Simulation summary

Within PBEsol on HSE06 geometries, zinc on the silicon site (ZnSi) in β-silicon nitride in P6_3/m, #176 (charge -1, spin 1/2, about Cs symmetry, nucleus: N with 3 Si at 1.73 to 1.77 Å, 2.85 Å from the atom with the most spin, mean of 2 alike) is found to have an isotropic ¹⁴N hyperfine coupling a of 3.44 MHz, an axial ¹⁴N hyperfine coupling b (A∥ = a + 2b) of 4.70 MHz, a quadrupole coupling eQVzz/h of ¹⁴N of -1.41 MHz and a net spin on the atom (in its Voronoi cell) of 0.088 electrons.

Within r2SCAN on HSE06 geometries, Al on Si's site in Si2N2O in Cmc21 (charge 0, spin 1/2, about C1 symmetry, nucleus: N with 3 Si at 1.71 to 1.73 Å, 2.77 Å from the atom with the most spin) (remark: in a test radical the isotropic part was over 25% off the all-electron value) is found to have an isotropic ¹⁴N hyperfine coupling a of 2.03 MHz and an axial ¹⁴N hyperfine coupling b (A∥ = a + 2b) of 2.73 MHz.

Within DD-PBE0 on HSE06 geometries, an aluminum self-interstitial (Al_i) in w-aluminum nitride (charge +2, spin 1/2, about C3v symmetry, nucleus: N with 5 Al at 1.83 to 2.21 Å, 1.83 Å from the atom with the most spin, mean of 3 alike) (remark: this charge is never the stable one) is found to have an isotropic ¹⁴N hyperfine coupling a of 16.7 MHz, an axial ¹⁴N hyperfine coupling b (A∥ = a + 2b) of 1.61 MHz, a quadrupole coupling eQVzz/h of ¹⁴N of -0.09 MHz and a net spin on the atom (in its Voronoi cell) of 0.034 electrons.

Within DD-PBE0 on HSE06 geometries, manganese on the gallium site (MnGa) in wurtzite gallium nitride (charge +2, spin 1, about C3v symmetry, nucleus: N with 1 Mn at 1.81 Å and 3 Ga at 2.04 Å, 1.81 Å from the atom with the most spin, mean of 4 alike) is found to have an isotropic ¹⁴N hyperfine coupling a of -2.53 MHz, an axial ¹⁴N hyperfine coupling b (A∥ = a + 2b) of -2.07 MHz, a quadrupole coupling eQVzz/h of ¹⁴N of 1.17 MHz and a net spin on the atom (in its Voronoi cell) of -0.045 electrons.